4H-SiC, complex formed by carbon-site boron and a carbon self-interstitial, 4H host, defect with charge -1 and Cs point-group symmetry
functional: r²SCAN
d(C–B) at the defect: 1.444 Å
total spin magnetic moment: 0 μB